* Sc2Ni3 (Cmce): DFT-PBEsol θD from elastic constants 346.8 K
* VS (I41md), on the lattice of NbS: DFT-r2SCAN θD from elastic constants 495.0 K
* tetragonal Y2Co5P2 (P4/mmm): DFT-PBEsol θD from elastic constants 476.7 K
* cubic ScIrCoSi (F-43m): DFT-PBEsol θD from elastic constants 377.3 K
* tetragonal Ca3Ga (P4/mmm): DFT-r2SCAN θD from elastic constants 277.2 K
* monoclinic CuSnCl3 (Pm): DFT-PBEsol θD from elastic constants 156.7 K
* NiAs-type ZrTe (P6_3/mmc): PET-OMAD-S (machine-learned potential) θD from elastic constants 328.7 K
* trigonal Rb2PtC6N6 (P-31m): DFT-r2SCAN θD from elastic constants 148.8 K
* monoclinic La3Ru2Zn4 (C2/m): DFT-r2SCAN θD from elastic constants 197.1 K
* tetragonal VRuPd2 (P4/mmm), on the lattice of VRuCo2: DFT-PBEsol θD from elastic constants 623.9 K
* Ba3HfZr2As6 (C2/m): DFT-PBEsol θD from elastic constants 274.1 K
* B2 RhFe: DFT-PBEsol θD from elastic constants 414.0 K
* monoclinic Na2AlCoO4 (P2/m): MACE-MPA-0 (machine-learned potential) θD from elastic constants 626.6 K
* rhombohedral ScB6As7 (R3): GFN1-xTB (tight binding) θD from elastic constants 469.1 K
* CaMoN2 (Pmmn): DFT-PBEsol θD from elastic constants 569.2 K
* hexagonal La3CuPbS7 (P6_3): DFT-r2SCAN θD from elastic constants 230.6 K